Calculated properties

1. LiURuO₆ [#163]: r2SCAN shifted to the HSE06 gap refractive index in the long-wavelength limit 2.73, electronic dielectric constant 7.43, refractive index at a wavelength of 589 nm 3.11, Δn(λ → ∞) 0.184, birefringence value (Δn) at λ = 589 nm 0.383, E_onset (direct absorption, α = 1/μm) 2.44 eV
2. hexacelsian (BaAl₂Si₂O₈) [#147]: r2SCAN shifted to the HSE06 gap refractive index in the long-wavelength limit 1.56, electronic dielectric constant 2.43, refractive index at a wavelength of 589 nm 1.57, Δn(λ → ∞) 0.007, birefringence value (Δn) at λ = 589 nm 0.007, νd 74 [expt.: BaAl2Si2O8 (celsian, C2/c): refractive index = 1.59 (at 589 nm, mean over optical directions), size of the birefringence = 0.01 (at 589 nm)]